{"formula": "amorphous HfO2 with 2 F substituted for each O at 0.8 per nm², from the bare surface", "case": "recoil ejection of Hf from the surface, kick along the outward normal to Hf, 5 Hf-O and 1 Hf-F bonds to the surface, 1.08 Å below the highest atom, 1.19 nm² cell at 0 K, one trajectory at 19.77 eV recoil", "xc": "r2SCAN molecular dynamics", "remark": "a learned potential made the glass", "net potential-energy increase ΔE_p after 12.97 fs [eV]": 2.11, "net potential-energy increase ΔE_p after 23.71 fs [eV]": 4.16, "net potential-energy increase ΔE_p after 37.94 fs [eV]": 6.19, "net potential-energy increase ΔE_p after 51.05 fs [eV]": 6.74, "net potential-energy increase ΔE_p after 67.38 fs [eV]": 8.69, "net potential-energy increase ΔE_p after 84.94 fs [eV]": 11.15}
{"formula": "Si(100)-(2×1), with one F on each dimer atom", "case": "one impact of a neutral 25 eV Xe atom, incident along the normal, on a line that passes 1.31 Å from Si 2.5 Å below the top and 0.63 Å from Si 3.9 Å below the top, slab at 0 K, depths below the host's highest atom, negative above it", "xc": "r2SCAN molecular dynamics", "remark": "one trajectory, not a mean", "net potential-energy increase ΔE_p after 1.3 fs [eV]": -0.02, "net potential-energy increase ΔE_p after 11.6 fs [eV]": 0.05, "net potential-energy increase ΔE_p after 22.3 fs [eV]": 0.45, "net potential-energy increase ΔE_p after 33.2 fs [eV]": 1.41, "net potential-energy increase ΔE_p after 44.5 fs [eV]": 1.71, "net potential-energy increase ΔE_p after 55.9 fs [eV]": 1.36}